formula & case & theory & remark & O 1s BE shift (initial state only) vs. mean O BE of the defect-free film [eV] & defect-induced initial-state shift in the O 1s binding energy of the same atom [eV] \\
\hline
amorphous oxide with a metal composition of In:Ga:Zn = 1:4:1 & O atom (bonded to 2 In, 1 Ga and 1 Zn; 2.32 Å from the defect) at interstitial H (charge -1; as a hydroxyl; nearest metals In at 2.4 Å, Ga at 2.5 Å, Ga at 2.7 Å, In at 2.8 Å and In at 2.8 Å) & r2SCAN & not checked against measurements; a learned potential made the glass; metals trap two of the electrons, and in HSE06 such forms are almost never as stable as charge +1; includes a lasting rearrangement of the glass; without the cell's charged background, about 0.2 eV higher per unit of positive charge; with the core hole its sign may differ & -0.28 & -0.12 \\